Simulation summary

We ran RPBE on rescaled r2SCAN geometries on interstitial Cl in Rh (Fm-3m) (most stable site, Cl next to 6 Rh, Cl taken from Cl2 gas) (remark: not checked against measurements; the small cell strains the interstitial, raising its energy) and found that its solution energy E_sol excluding zero-point energy is 5.30 eV and its dissolution energy with r2SCAN zero-point correction is 5.36 eV. We ran HSE06 on r2SCAN geometries on an O atom (bonded to 2 In and 2 Ga; 3.18 Å from the defect) at an O vacancy (charge +2; the missing O was bonded to 3 Ga; nearest metals Ga at 1.7 Å, Ga at 2.1 Å, Ga at 2.2 Å, Ga at 2.4 Å and Ga at 3.2 Å) in amorphous In-Ga oxide (In:Ga = 1:5) (remark: such values missed their lab check; a learned potential made the glass) and found that its ¹⁷O quadrupole coupling C_Q (eQV_zz/h) is 2.05 MHz. We ran r2SCAN on the anti-phase boundary on the (110) plane in cubic RhAl (#221) (1/2[1-11] translation, with the structure then moved off ideal parallel to the fault plane) (remark: this method missed its lab check) and found that its planar fault energy is 744 mJ/m². When the gas-phase reaction ZnH(NEt2) → Zn(NEt2) + H is calculated with a collision-limit estimate on PBE0-D3(BJ) (remark: not checked against measurements), the log₁₀ of the upper-bound high-pressure-limit rate coefficient in s⁻¹ at 200 °C is -19.5, the log₁₀ of the upper-bound high-pressure-limit rate coefficient in s⁻¹ at 300 °C is -13.1 and the log₁₀ of the upper-bound high-pressure-limit rate coefficient in s⁻¹ at 400 °C is -8.7. When polar orthorhombic (Pca21) ZrO2 with Al on 6.25% of the cation sites, compensating vacancies on 1.56% of the O sites and uncompensated vacancies on 1.56% of the O sites (stress-free, one quasi-random Zr30Al2O62 cell) is calculated with r2SCAN+rVV10 (remark: not checked against measurements; uncertain, as one strain is very soft), the Hill-averaged bulk modulus is 186 GPa and the isotropic aggregate shear modulus, (G_V + G_R)/2 is 84 GPa. When Ge:C (Fd-3m, [C] = 2.0×10²⁰ cm⁻³, 0.463% of Ge sites) (neutral dopants on a regular lattice, r2SCAN cell of the dopant-free crystal, SOC off, L valley used for the CBM) is calculated with TASK on r2SCAN geometries (remark: not checked against measurements), the conduction band energy at the Γ point with respect to the CBM in the pristine host is -0.077 eV, the doping-induced change in the conduction valley offset E_Γ − E_c is -0.145 eV, the height of the valley at 0.81 of the Γ-to-X distance above the bottom of the conduction band in the pure host is 0.439 eV and the shift in CB valley position relative to E_C after doping, at 0.81 of the distance from the zone center to X is 0.030 eV. When an O atom (bonded to 2 In and 1 Zn at 1.87 to 2.16 Å) in low-density amorphous InGaZnO4 (5.24 g/cm³) (defect-free, melt-quenched sample 7) is calculated with r2SCAN with semicore states (remark: such values missed their lab check; a learned potential made the glass), the ¹⁷O quadrupole coupling C_Q (eQV_zz/h) is 4.52 MHz. We ran HSE06 on interstitial Co in zinc-blende AlAs (remark: a lower state may be missing; this method missed its lab check) and found that its max. stable charge state q is 1 e and its q_min (lowest stable charge state) is 0.00 e. We ran detailed balance with unit sticking on rev-vdW-DF2 on surface-bound Al(N(CH3)2)F2 on Al3Ta (110), Al-terminated (remark: this method missed its lab check on binding energies) and found that its log10 k_des(200 °C) in s⁻¹ is -10.2, its log10 k_des(300 °C) in s⁻¹ is -5.2 and its log10 k_des(400 °C) in s⁻¹ is -1.8. We ran HSE06-D3(BJ)//r2SCAN+rVV10 on H2 adsorbed on β-Si3N4(0001) with 6.0 OH and 6.0 NH per nm², carrying the product of O-H* + MoF6 → O-MoF5* + HF (1.50 nm² periodic slab model) (remark: not checked against measurements; the slab has a lower form) and found that its E_ads of the molecule (negative = bound) is -0.06 eV. We ran scalar-relativistic LDA on a free pair of neutral arsenic and bromine atoms (lowest state identified, atoms colliding head-on, vs. initial relative kinetic energy) (remark: not checked against measurements) and found that its distance of closest approach at 1000 eV is 0.607 angstrom and its distance of closest approach at 3000 eV is 0.4225 angstrom. When the post-reaction complex of the ligand exchange NiCl2 + Al(CH3)3 → Ni(CH3)Cl + Al(CH3)2Cl in the gas phase (S = 1) is calculated with ωB97X-D3(BJ), the r(Al–Cl) for the bond made in the reaction is 2.30 angstrom and the Mayer bond order of the Al–Cl bond formed in the reaction is 0.60. We ran rev-vdW-DF2 on r2SCAN+rVV10 geometries on single Mo atom on freestanding pristine monolayer 1H-MoS2 (remark: not checked against measurements; the saddle is unconfirmed; a trap on the path costs more to leave; assumes that the spin changes freely) and found that its permeation barrier across the sheet, referenced to the landing site is 1.87 eV. When an O atom (bonded to 3 In and 1 Zn; 3.32 Å from the defect) at an O vacancy (charge 0; the missing O was bonded to 1 In and 3 Zn; nearest metals In at 1.5 Å, Zn at 1.7 Å, Zn at 2.4 Å, Zn at 2.4 Å and In at 3.4 Å) in amorphous In-Zn oxide (In:Zn = 1:1) is calculated with r2SCAN (remark: such values missed their lab check; a learned potential made the glass), the ¹⁷O quadrupole coupling C_Q (eQV_zz/h) is -1.98 MHz and the η_Q is 0.38. We ran dielectric-dependent range-separated hybrid r2SCAN on a single-atom F adsorbate on free-standing penta-PdS2 monolayer and found that its most stable charge state for E_F at midgap is 0.00 e, its upper limit of the stable charge-state range is 1 e and its q_min (stable charge states) is -1 e. When Co segregated at the fcc Cu Σ5 (210)[001] symmetric tilt GB (sitting substitutionally on Cu positions, solute excess counted as 1.17 solute atoms per nm²) is calculated with LDA + Landauer transport (remark: the same calculation in r2SCAN missed its lab check on pure metals' clean boundaries; the solute hardly binds there; the solute's site lies off the boundary plane; the functionals differ widely on the added resistance; what a magnetic solute adds depends strongly on the functional; may not be converged), the solute contribution to the specific grain boundary resistance is 0.115 fΩ m², the area-normalized resistance is 0.252 fΩ m², the average electron reflection coefficient is 22.6 % and the Landauer conductance per unit area is 0.8977 ×10¹⁵ S/m². We ran r2SCAN+rVV10 on an inhibitor layer of CF3COOH (bound by CF3COOH + OH* → C2O2F3* + H2O) on a-HfO2 (6.7 OH/nm²) (1.19 nm² periodic slab model) (remark: this method missed its lab check on layers' densities and losses; one patch of a glass that a learned potential made) and found that its reaction energy per added molecule from 0 to 0.8 per nm² is -0.93 eV, its reaction energy per added molecule from 0.8 to 1.7 per nm² is -0.96 eV, its reaction energy per added molecule from 1.7 to 2.5 per nm² is -0.78 eV, its reaction energy per added molecule from 2.5 to 3.3 per nm² is -0.59 eV, its reaction energy per added molecule from 3.3 to 4.2 per nm² is -0.20 eV and its reaction energy per added molecule from 4.2 to 5 per nm² is 0.19 eV. We ran DD-PBE0 on HSE06 geometries on substitutional Zn paired with substitutional C in diamond cubic Si (#227) (charge 0, spin 1, about C3v symmetry, nucleus: Si with 4 Si at 2.36 to 2.37 Å, 3.85 Å from the atom with the most spin, mean of 3 alike) (remark: the isotropic part lacks core polarization) and found that its ²⁹Si isotropic hyperfine coupling constant is -3.80 MHz and its A_dip(²⁹Si) (A∥ = A_iso + 2A_dip) is -1.63 MHz. When interstitial H in quartz (SiO2) (#154) (total magnetic moment 0 μB for q = +1 and 1 μB for q = 0) is calculated with HISS (remark: one charge is never the lowest (negative U); this method missed its lab check), the (+1/0) thermodynamic transition level above the valence band edge is 6.27 eV and the (+1/0) thermodynamic transition level below the conduction band edge is 2.71 eV. When Si-terminated C49-TiSi2(021) with one Ti atom 4.5 Å below the surface replaced by Cl (axes a < c < b, Cl relaxes off the site) is calculated with RPBE on rescaled rev-vdW-DF2 geometries (remark: the same calculation in rev-vdW-DF2 missed its lab check on pure metals; the real surface would probably be partly covered by its own adatoms; a host atom moved far off its site), the Cl-for-Ti substitutional energy with μ(Cl) = E(HCl, gas) − ½E(H2, gas) and μ(Ti) = E(solid Ti) per atom is 5.84 eV. We ran DD-PBE0 on HSE06 geometries on interstitial C paired with substitutional B on the Si site in 4H-SiC (4H polytype, charge 0, spin 1/2, on the hexagonal site of Si, about Cs symmetry, nucleus: C with 1 C at 1.52 Å and 3 Si at 1.84 to 1.94 Å, 1.52 Å from the atom with the most spin) and found that its ¹³C Fermi contact term a is -21.6 MHz, its ¹³C anisotropic hyperfine parameter b (A∥ = a + 2b) is -1.06 MHz and its atomic spin population (Voronoi partitioning) is 0.012 electrons. When Ir(110)-(1×2), with missing rows is calculated with r2SCAN+rVV10, the d-band centre of top-layer Ir with respect to E_F is -2.12 eV. We ran r2SCAN on amorphous NbN (without spin) (remark: not checked against measurements; a learned potential made the glass) and found that its mass density is 7.47 g/cm3 and its density of states at the Fermi level is 0.36 states/(eV atom). When gaseous SiMe3(OMe) (name: methoxytrimethylsilane) is calculated with binary-encounter-Bethe (BEB) theory on Hartree-Fock orbitals with an ωB97M-V threshold (remark: not checked against measurements), the total electron impact ionisation cross-section at 70 eV is 15.8 Å², the total electron impact ionisation cross-section at 100 eV is 15.5 Å², the total electron impact ionisation cross-section at 200 eV is 12.3 Å², the total electron impact ionisation cross-section at 500 eV is 7.25 Å² and the total electron impact ionisation cross-section at 1000 eV is 4.39 Å². We ran detailed balance with unit sticking on optB88-vdW//rev-vdW-DF2 on SiH3Cl adsorbed on Co/Si-terminated CoSi(100) (remark: the same calculation in rev-vdW-DF2 missed its lab check on binding energies) and found that its log10 k_des(200 °C) in s⁻¹ is 1.3, its log10 k_des(300 °C) in s⁻¹ is 3.9 and its log10 k_des(400 °C) in s⁻¹ is 5.8. When a C atom (in C6H7; bonded to H and 2 C, and to Ru of the surface; one of 4 alike) of reacted Pt(MeCp)Me3 (split into C2H6Pt (on Ru), C6H7 (on Ru) and CH3 (on Ru)) on bare Ru(0001) surface (surface concentration Γ = 0.99 nm⁻²) is calculated with r2SCAN ΔSCF on r2SCAN+rVV10 geometries (remark: its lab check passed, but had no case like this; other products may be lower), the C 1s core-level binding energy (CLBE, Fermi-level reference, aligned to one measured peak) is 284.01 eV. We ran B3LYP-D4/C-PCM with no outer waters on the water-solvated [VF3(H2O)3] complex (geometry: octahedral, multiplicity: 3) and found that its O-H bond distance (most positive H) is 0.972 angstrom, its zero-point energy correction is 207.8 kJ/mol and its CN_V is 6. When the gas-phase oxidative addition Ir(C2H4)Cp + NH3 → IrH(C2H4)(NH2)Cp is calculated with transition-state theory with Eckart tunneling on ωB97M-V//ωB97X-D3(BJ) (remark: this method missed its lab check on rates; overstated, as the saddle lies below the reactants; may be far slower at low pressure), the log10 of the reaction efficiency k/k_coll at 100 °C in the high-pressure limit is -4.4, the log10 of the reaction efficiency k/k_coll at 200 °C in the high-pressure limit is -4.4, the log10 of the reaction efficiency k/k_coll at 300 °C in the high-pressure limit is -4.4 and the log10 of the reaction efficiency k/k_coll at 400 °C in the high-pressure limit is -4.3. We ran ωB97M-V//PBE0-D3(BJ) on the gas-phase reaction Si(NH2)2(NMe2)2 → Si(NH2)2(NMe2) + NMe2 (remark: not checked against measurements) and found that its reaction enthalpy for bond cleavage at 298 K is 420.2 kJ/mol, its reaction free energy at 298 K and 1 bar is 356 kJ/mol, its reaction free energy at 500 K and 1 bar is 312 kJ/mol and its reaction free energy at 700 K and 1 bar is 269 kJ/mol. We ran HSE06 on r2SCAN geometries on an O atom (bonded to 3 In and 1 Ga; 2.79 Å from the defect) at interstitial H (charge -1; as H on metal; nearest metals In at 1.8 Å, In at 2.2 Å, In at 2.5 Å, In at 3.0 Å and In at 3.1 Å) in amorphous In-Ga-O with In:Ga = 3:1 (remark: such values missed their lab check; a learned potential made the glass; usually not the lowest form at this charge) and found that its ¹⁷O quadrupole coupling C_Q (eQV_zz/h) is 2.80 MHz. We ran ωB97X-D3(BJ) on an intermediate of the gas-phase ligand exchange Cu(dmap)2 + BH3 → CuH(dmap) + BH2OCH(CH2N(CH3)2)(CH3) (doublet, with both the old and the new bonds; dmap: 1-dimethylamino-2-propoxide) and found that its r(B–O) for the bond made in the reaction is 1.48 angstrom and its Mayer bond order of the B–O bond formed in the reaction is 0.88. When gaseous Al(SH)2⁺ (singlet, cation of: bis(sulfanyl)aluminium) is calculated with ωB97X-D3(BJ), the ZPE is 0.514 eV, the lowest harmonic vibrational wavenumber is 122 1/cm and the highest normal-mode frequency (harmonic) is 2690 1/cm.